Crystal & Case & Theory & Remark & Minimum Hf–O bond length [Å] & Longest Hf–O bond length [Å] & Minimum Hf–F bond length [Å] & Longest Hf–F bond length [Å] \\
\hline
monoclinic HfO₂ (-111) surface after fluorination (18.3 × 10¹⁴ F atoms/cm²) & surface Hf atom (bonded to 3 O and 5 F; 2.1 Å below the adsorbate-free surface's top heavy atom) beside intact adsorbed HfCl4, surface coverage 0.76 nm⁻² & r2SCAN+rVV10 & the surface is metastable, as it has a lower form; partly dissociated, with a bond stretched by over 18%; a bond of the surface opens & 1.96 & 2.25 & 2.07 & 2.38 \\